First-principles data

Q: What does r²SCAN give for YAg5 (P4/mmm, #123) (fixed Mg5Y cell)?
A: The ρ × λ parallel to the c axis is 15.04 10⁻¹⁶ Ω m².

Q: What does r²SCAN give for Al2CuBa2 (R-3m, #166)?
A: The ρ × λ parallel to the c axis is 31.53 10⁻¹⁶ Ω m².

Q: What does r²SCAN give for W2Ru2CN (I-4m2, #119)?
A: The ρ × λ parallel to the c axis is 11.37 10⁻¹⁶ Ω m².

Q: What does r²SCAN give for VZrHfN3 (P3m1, #156) (fixed HfZrTiN3 cell)?
A: The ρ × λ parallel to the c axis is 11.54 10⁻¹⁶ Ω m².

Task: estimate the r²SCAN result for HfNi2Si2 (I4/mmm) (+2% uniaxial strain along [001]).
Answer: ρ × λ parallel to the c axis 7.110 10⁻¹⁶ Ω m², elastic strain energy 2.817 meV/atom and axial stress under uniaxial loading (tensile positive) 3.477 GPa

Q: What does r²SCAN give for In2ZnLaMg (I4mm, #107)?
A: The ρ × λ parallel to the c axis is 37.23 10⁻¹⁶ Ω m².

Q: What does r²SCAN give for TaMgGe (P4/nmm, #129)?
A: The ρ × λ parallel to the c axis is 95.90 10⁻¹⁶ Ω m².

Task: estimate the PBEsol result for Mo5Cu (P4/mmm).
Answer: ρ × λ parallel to the c axis 7.393 10⁻¹⁶ Ω m²

Task: estimate the r²SCAN result for AlNiZr (P6_3/mmc, #194).
Answer: ρ × λ parallel to the c axis 9.215 10⁻¹⁶ Ω m²

Q: What does r²SCAN give for GaNiZr4 (I422, #97)?
A: The ρ × λ parallel to the c axis is 13.31 10⁻¹⁶ Ω m².

Q: What does r²SCAN give for AlB2-type TiB2 (P6/mmm)?
A: The ρ × λ parallel to the c axis is 26.29 10⁻¹⁶ Ω m².

Q: What does PBEsol give for LiAuZr (I4mm, #107) (fixed ZrAuCu cell)?
A: The ρ × λ parallel to the c axis is 66.12 10⁻¹⁶ Ω m².